Simulation summary

Calculations on Bi₂SbAsSe₃Te₃ (Pm) with r2SCAN+D3(BJ) (remark: doubtful: the gap is so narrow that the bands may be crossed or inverted) yield a calculated band gap of 0.10 eV.